{"formula": "a Si dangling bond (backed by three N) with added Br near the interface of SiO2 on Si3N4", "case": "6.8 Å into the amorphous Si3N4 from interface 1", "xc": "TASK", "remark": "one site in one model; a metastable level in HSE06; the glass itself may hold the carrier; a lower structure may be missing; the passivant doesn't stay bonded at the defect; the defect moves or rebonds away from this site; a nearby site is lower; a lower state of another sort isn't counted; its rebonding leaves an atom further out short of a bond; the same calculation in HSE06 missed its lab check", "(+2/+1) charge transition level above the VBM of amorphous Si3N4 [eV]": 0.64}
{"formula": "bilayer of α-In2Se3-type In2Te3, upper layer fourfold side up and lower layer fourfold side down, sliding from AbBcA BaCcB to AbBcA CbAaC stacking", "case": "atomic planes listed from the bottom, A/B/C for anions and a/b/c for cations", "xc": "r2SCAN+rVV10", "remark": "not checked against measurements", "magnitude of the vacuum-level difference across a freestanding α-In2Se3-type In2Te3 layer on this lattice [V]": 1.005, "2D elastic stiffness c11 (single layer) [N/m]": 62.7, "2D elastic stiffness c12 (single layer) [N/m]": 24.2}
{"formula": "orthorhombic nickel monosilicide", "sg": "No. 62", "case": "random distribution of Zr on the Si sublattice, concentration 6% on the silicon sublattice, 3.1 per 100 sites overall", "xc": "r2SCAN on PBEsol geometries", "remark": "many defects may have changed form on relaxing", "density of states at the Fermi level [states/(eV atom)]": 0.28}
{"formula": "diamond(111), with one H on each top C atom, after replacing 13.7 H per nm² by F", "case": "removal of one surface atom as CF2(g), 0.88 nm² slab cell", "xc": "rev-vdW-DF2//r2SCAN+rVV10", "remark": "not checked against measurements; an upper bound", "E_removal (easiest site found, any ligands from the surface) [eV]": 7.89}